First-principles data

## rhombohedral CaAl2B2O7 (R-3c)
DFT (PBEsol) results
calculated bandgap: 4.8 eV

## hexagonal ordered Zr2CTe0.5Se0.5 (P-6m2)
DFT (r2SCAN) results
a-axis length: 3.522 Å
lattice constant c: 12.92 Å
mass density: 7.122 g/cm3
mean nearest-neighbour distance: 2.486 Å
shortest nearest-neighbor distance: 2.350 Å